| compound | space group | system | method | result |
|---|---|---|---|---|
| rhombohedral GaInO4Zn | R3m, No. 160 | Er_Zn defect | HSE06 | distance from the Er atom to its nearest neighbour, O (charge +1) 2.12 Å; displacement of the Er atom from the lattice site (charge +1) 0.02 Å |
| gaseous RhCl(CO)3 | - | name: tricarbonylchlororhodium | ωB97M-V//ωB97X-D3(BJ) | change in the cation's energy on relaxing from the neutral's geometry -0.26 eV; change in the anion's energy on relaxing from the neutral's geometry -0.37 eV |